Simulation summary

1. Co2Zr2TaN5 (P1): DFT-r2SCAN (remark: the magnetic order is undecided) maximum local magnetic moment 2.04 μ_B, net magnetization 0.18 T, absolute value of the spin polarization at EF 50 %